Computed values

crystal	space group	theory	calculated energy gap [eV]
lithium potassium tungstate	I-4	B3PW91	7.09